First-principles data

compound  symmetry  system  method  remark  result
CsCl-type FeSi(110) slab  -  17.4 Å thin film  DFT (r2SCAN)  -  mean nearest-neighbour distance 2.326 Å; z_max − z_min of the slab's atomic positions 15.55 Å; separation of the closest pair of atoms 2.290 Å
BaCeN2(11-20) slab  P63/mmc, hexagonal  3.6 Å thin film  hybrid DFT (HSE06)  -  mean nearest-neighbour distance 2.270 Å; z_max − z_min of the slab's atomic positions 2.311 Å; separation of the closest pair of atoms 2.158 Å
L10 FeNi(110) slab  -  5.2 Å thin film  DFT-PBEsol  -  mean nearest-neighbour distance 2.442 Å; z_max − z_min of the slab's atomic positions 3.457 Å; separation of the closest pair of atoms 2.431 Å
LuScO2  R-3m  (11-20) surface, 6.9 Å film  DFT (r2SCAN)  -  mean nearest-neighbour distance 2.046 Å; z_max − z_min of the slab's atomic positions 5.215 Å; separation of the closest pair of atoms 1.988 Å
Sc4HfN4(10-11) slab  R-3m, rhombohedral  5.5 Å thin film  DFT-PBEsol  -  mean nearest-neighbour distance 2.066 Å; z_max − z_min of the slab's atomic positions 4.618 Å; separation of the closest pair of atoms 2.014 Å
Sc7Rh2Se2  -  (010) slab, thickness t ≈ 14 Å (ordered-cell indices), Ru substitution at the outermost Rh sites  DFT-PBEsol  -  mean nearest-neighbour distance 2.612 Å; vertical distance between the top and bottom atoms 12.37 Å; distance from a substituted site to the nearest host atom in the film 2.470 Å
Nb2Se  P4/nmm, tetragonal  2D form, 1-layer  r2SCAN+D3(BJ)  -  mean nearest-neighbour distance 2.718 Å; vertical distance between the top and bottom atoms 7.183 Å; a-axis length 3.377 Å
Ag2Cu3(0001) slab  R-3m, rhombohedral  10.7 Å thin film  DFT (r2SCAN)  -  mean nearest-neighbour distance 2.572 Å; z_max − z_min of the slab's atomic positions 8.225 Å; separation of the closest pair of atoms 2.484 Å
Cu2SbTe3(010) slab  Cc, monoclinic  7.3 Å thin film  DFT (r2SCAN)  -  mean nearest-neighbour distance 2.558 Å; z_max − z_min of the slab's atomic positions 4.871 Å; separation of the closest pair of atoms 2.491 Å
AuAg  P-3m1  (10-10) surface, 9.9 Å film  DFT (r2SCAN)  doubtful: the cells may differ in a second way, such as a distortion that only some of them made, so their differences needn't come from the stated change  mean nearest-neighbour distance 2.853 Å; z_max − z_min of the slab's atomic positions 8.483 Å; separation of the closest pair of atoms 2.832 Å
CsAuTeSe2(001) slab  C2/c, monoclinic  10.9 Å thin film  hybrid DFT (HSE06)  -  mean nearest-neighbour distance 2.685 Å; z_max − z_min of the slab's atomic positions 10.56 Å; separation of the closest pair of atoms 2.411 Å
ZnTa2O6  Imm2  (100) surface, 8.4 Å film  hybrid DFT (HSE06)  -  mean nearest-neighbour distance 1.872 Å; z_max − z_min of the slab's atomic positions 8.256 Å; separation of the closest pair of atoms 1.805 Å
Sc2PAs(11-20) slab  P63/mmc, hexagonal  3.8 Å thin film  DFT (r2SCAN)  -  mean nearest-neighbour distance 2.555 Å; z_max − z_min of the slab's atomic positions 2.326 Å; separation of the closest pair of atoms 2.534 Å
WMoS4  Cmm2, orthorhombic  2D form, 1-layer  r2SCAN+D3(BJ)  -  mean nearest-neighbour distance 2.401 Å; vertical distance between the top and bottom atoms 3.117 Å; a-axis length 3.172 Å; lattice constant b 5.495 Å
Cs2PtHgBr6(100) slab  I4/mmm, tetragonal  7.8 Å thin film  DFT (r2SCAN)  -  mean nearest-neighbour distance 2.711 Å; z_max − z_min of the slab's atomic positions 6.778 Å; separation of the closest pair of atoms 2.446 Å
Y3Al(311) slab  Pm-3m, cubic  8.5 Å thin film  DFT (r2SCAN)  -  mean nearest-neighbour distance 3.128 Å; z_max − z_min of the slab's atomic positions 7.294 Å; separation of the closest pair of atoms 2.986 Å